DFT results

Ir2Pt [P-3m1, trigonal], (0001) surface, 20.0 Å thick by hybrid DFT (HSE06) (remark: doubtful: it includes the strain energy of another functional's geometry) => surface energy γ 3.07 J/m2
Rh3Ge2 [P-3m1, trigonal], neutral rhodium vacancy (12-fold site), 30-atom host supercell, Ge-rich regime by DFT (r2SCAN) => formation energy 0.64 eV
TaW3 [Immm, orthorhombic], (010) surface, 9.0 Å thick by rMS-RPBEl => density of states within about 0.2 eV of the Fermi energy 0.672 states/eV per atom
nickel monosilicide (NiSi) [Pmmn, orthorhombic], antimony at the silicon position, 1-in-16 replacement by r2SCAN+SOC (remark: doubtful: it includes the strain energy of another functional's geometry) => substitutional energy 2.35 eV